Computed values

- Mn2GeSe4 (space group I-42m, #121), (101) facet, 10.1 Å thick film: r2SCAN (remark: not the ground state) mean distance to the nearest neighbour 2.396 Å, distance between the film's outermost nuclei 9.178 Å, shortest distance between two atoms 2.308 Å
- RuIr8, (110) film, about 12 Å thick ({100} on the underlying cubic axes), with Co for the outermost Ir: PBEsol mean distance to the nearest neighbour 2.547 Å, height between the outermost atoms 8.950 Å, distance from a replaced site to the nearest atom of the rest of the film 2.472 Å